DFT results

We ran GGA-PBEsol on barium lithium oxide (Ba₂LiO₃) (No. 71) and found that its formation energy is -2.10 eV/atom.

When PtCoGeSi (Pmn21) is calculated with GGA-PBEsol, the formation energy is -0.54 eV/atom.

We ran LDA on indium aluminum molybdenum oxide (InAlMo₂O₈) (No. 164) (remark: doubtful: it includes the strain energy of another functional's geometry) and found that its formation energy is -2.35 eV/atom.

When OsSi4P4 (P1) is calculated with PET-OMAD-S (machine-learned potential), the formation energy is -0.37 eV/atom.

When the Hf-Cu-Al compound HfCu₅Al₄ (No. 123) is calculated with optB88-vdW (remark: doubtful: it includes the strain energy of another functional's geometry), the formation energy is -0.18 eV/atom.

We ran LDA on Ti₃VC₂As₂ (No. 156) (remark: doubtful: it includes the strain energy of another functional's geometry) and found that its formation energy is -0.91 eV/atom.

When magnesium cadmium zinc telluride (MgCdZn₂Te₄) (No. 38) is calculated with r²SCAN, the formation energy is -0.63 eV/atom.

When strontium cadmium oxide (Sr₂CdO₃) (No. 71) is calculated with SCAN (remark: doubtful: it includes the strain energy of another functional's geometry), the formation energy is -2.44 eV/atom.

When K2PbCl6 (P-3m1) is calculated with HSE, the formation energy is -1.34 eV/atom.

We ran LDA on potassium sodium bromide (KNa₄Br₅) (No. 166) and found that its formation energy is -1.91 eV/atom.

We ran r²SCAN on the Cu-Ni-Ga-Al compound CuNiGaAl (No. 99) and found that its formation energy is -0.33 eV/atom.

When BeCdGe₂Bi₄ (No. 82) is calculated with r²SCAN, the formation energy is 0.20 eV/atom.